Computed values

S1 Se1 Sn1, 2D sheet / RPBE (remark: doubtful) / ionisation energy 6.39 eV